First-principles data

At the one-shot HSE06 on r2SCAN+rVV10 orbitals and geometries level, a vacuum-separated ZrO2 (101) slab containing 5 cation planes and constructed from the tetragonal structure (space group P42/nmc) (hkl in the 3.6 × 3.6 × 5.2 Å cell setting, 2 H2O/45 Å² adsorbed on each face) (remark: this method missed its lab check; sensitive to the arrangement of H; the k-mesh can miss a band edge) shows a bulk-referenced ionization potential (average of the two surfaces) of 7.69 eV.
According to one-shot HSE06 on r2SCAN+rVV10 orbitals and geometries, a free-standing (101) film of 5 cation layers cut from non-polar orthorhombic (Pbcn) HfO2 (indexed on a 4.9 × 5.7 × 5.2 Å cell, bare) (remark: this method missed its lab check; the k-mesh can miss a band edge) has a bulk-referenced ionization potential (average of the two surfaces) of 7.47 eV.
At the one-shot HSE06 on r2SCAN+rVV10 orbitals and geometries level, a free-standing (111) film of 5 cation layers cut from polar orthorhombic (Pca21) Hf0.5Zr0.5O2 (polar axis c, Hf and Zr in alternate planes, with 3 H2O taken up on each face and 1 × (H⁺ taken off on the positive face and H⁺ added on the negative face) per 45 Å² cell) (remark: not checked against measurements; sensitive to the arrangement of H; the k-mesh can miss a band edge) shows an ionisation energy of the positively polarised face of 7.73 eV, an ionisation potential at the negatively polarised face of 6.74 eV, a depth of the conduction band minimum below the vacuum level of the positive polar face of 2.05 eV, an E_vac − E_CBM at the negative polar face of 1.06 eV and a calculated Eg (counting any surface states) of 5.7 eV.